Computed values

1. monoclinic Ga2K2As3 (space group P21/c, No. 14), +0.75% uniaxial strain along [100]: DFT-HSE06 calculated E_gap 1.80 eV
2. PdNiIn2Bi (space group P3m1), +1.5% biaxial strain in the (10-10) plane: DFT-r2SCAN calculated E_gap 0.00 eV